Computed values

tetragonal BaCaCuBiO<sub>5</sub> (space group P4mm, no. 99), point defect N<sub>O</sub> (4-fold site), substituted fraction x = 1/20 by PBEsol+DMFT → largest lasting moment of a d shell in the paramagnet 0.033 μB, largest instantaneous moment of a d shell 0.462 μB
monoclinic CsFe<sub>2</sub>S<sub>3</sub> (space group C2/m, no. 12), point defect V<sub>Fe</sub><sup>×</sup>, 24-site supercell by PBEsol+DMFT → largest lasting moment of a d shell in the paramagnet 1.989 μB, largest instantaneous moment of a d shell 2.567 μB
FeSeS (space group P21/c) by PBEsol+DMFT → largest lasting moment of a d shell in the paramagnet 0.017 μB, largest instantaneous moment of a d shell 1.460 μB
tetragonal Co<sub>2</sub>PtNi (space group P4/mmm, no. 123), point defect V<sub>Pt</sub><sup>×</sup>, 32-site supercell by PBEsol+DMFT → largest lasting moment of a d shell in the paramagnet 1.391 μB, largest instantaneous moment of a d shell 1.821 μB
monoclinic Ba<sub>2</sub>MnB<sub>2</sub>O<sub>6</sub>(100) slab (space group C2/m, no. 12), 12.5 Å thick film by PBEsol+DMFT (remark: not the ground state) → largest lasting moment of a d shell in the paramagnet 4.861 μB, largest instantaneous moment of a d shell 4.875 μB
hexagonal Ni<sub>2</sub>PTe<sub>2</sub> (space group P6<sub>3</sub>/mmc, no. 194), point defect Al<sub>Ni</sub>, substituted fraction x = 1/12 by PBEsol+DMFT → largest lasting moment of a d shell in the paramagnet 0.073 μB, largest instantaneous moment of a d shell 1.019 μB
CoCr2Se4 (space group C2/m) by PBEsol+DMFT → largest lasting moment of a d shell in the paramagnet 3.198 μB, largest instantaneous moment of a d shell 3.439 μB
monoclinic Mg<sub>2</sub>RhCoSb<sub>2</sub> (space group C2/c, no. 15) by PBEsol+DMFT → largest lasting moment of a d shell in the paramagnet 0.626 μB, largest instantaneous moment of a d shell 1.440 μB
La3RhPt2In3 (space group P31m), Al substituting for In, 1 in 9 by PBEsol+DMFT → largest lasting moment of a d shell in the paramagnet 0.040 μB, largest instantaneous moment of a d shell 1.170 μB
trigonal Rb<sub>2</sub>KRhCl<sub>6</sub> (space group P-3m1, no. 164), point defect H<sub>i</sub><sup>×</sup>, 30-site supercell by PBEsol+DMFT → largest lasting moment of a d shell in the paramagnet 0.901 μB, largest instantaneous moment of a d shell 1.228 μB
L12 PtNi3 (space group Pm-3m) by PBEsol+DMFT → largest lasting moment of a d shell in the paramagnet 0.318 μB, largest instantaneous moment of a d shell 1.056 μB
L21 TiFe<sub>2</sub>Al(110) slab, 4.1 Å thick film by PBEsol+DMFT → largest lasting moment of a d shell in the paramagnet 0.839 μB, largest instantaneous moment of a d shell 1.897 μB, mass enhancement of the quasiparticles 2.087
trigonal Ni<sub>2</sub>H(10-11) slab (space group P-3m1, no. 164), 9.6 Å thick film by PBEsol+DMFT → largest lasting moment of a d shell in the paramagnet 0.549 μB, largest instantaneous moment of a d shell 1.038 μB, mass enhancement of the quasiparticles 2.449
cubic MnFe<sub>2</sub>Si (space group Fm-3m, no. 225), point defect Co<sub>Fe</sub>, substituted fraction x = 1/16 by PBEsol+DMFT → largest lasting moment of a d shell in the paramagnet 2.763 μB, largest instantaneous moment of a d shell 3.086 μB
rhombohedral TiZn<sub>6</sub>(0001) slab (space group R-3m, no. 166), 6.9 Å thick film by PBEsol+DMFT → largest lasting moment of a d shell in the paramagnet 0.373 μB, largest instantaneous moment of a d shell 1.815 μB, mass enhancement of the quasiparticles 1.167
orthorhombic VPtGa (space group Cmcm, no. 63), point defect v<sub>Pt</sub><sup>×</sup>, 24-site supercell by PBEsol+DMFT → largest lasting moment of a d shell in the paramagnet 1.576 μB, largest instantaneous moment of a d shell 2.408 μB
hexagonal WRh<sub>3</sub> (space group P6<sub>3</sub>/mmc, no. 194), point defect Ta<sub>W</sub>, substituted fraction x = 1/6 by PBEsol+DMFT → largest lasting moment of a d shell in the paramagnet 0.096 μB, largest instantaneous moment of a d shell 1.278 μB
monoclinic KCr<sub>5</sub>Se<sub>8</sub> (space group C2/m, no. 12) by PBEsol+DMFT → largest lasting moment of a d shell in the paramagnet 3.203 μB, largest instantaneous moment of a d shell 3.412 μB
orthorhombic YPdGa<sub>2</sub>(010) slab (space group Cmcm, no. 63), 15.0 Å thick film by PBEsol+DMFT → largest lasting moment of a d shell in the paramagnet 0.011 μB, largest instantaneous moment of a d shell 0.789 μB, mass enhancement of the quasiparticles 1.003
HoNi2Ge2 (space group I4/mmm) by PBEsol+DMFT (remark: not the ground state) → largest lasting moment of a d shell in the paramagnet 0.087 μB, largest instantaneous moment of a d shell 0.990 μB, mass enhancement of the quasiparticles 1.227
orthorhombic Ti<sub>3</sub>InN (space group Cmmm, no. 65) by PBEsol+DMFT → largest lasting moment of a d shell in the paramagnet 0.185 μB, largest instantaneous moment of a d shell 1.605 μB
InMnF3 (space group Ama2) by PBEsol+DMFT (remark: not the ground state) → largest lasting moment of a d shell in the paramagnet 4.901 μB, largest instantaneous moment of a d shell 4.911 μB
Nb2GaC MAX phase (space group P63/mmc), F substituting for C, 1 in 8 by PBEsol+DMFT → largest lasting moment of a d shell in the paramagnet 0.101 μB, largest instantaneous moment of a d shell 1.703 μB
tetragonal MnCu<sub>3</sub>Al<sub>4</sub> (space group P4/mmm, no. 123) by PBEsol+DMFT → largest lasting moment of a d shell in the paramagnet 2.477 μB, largest instantaneous moment of a d shell 2.885 μB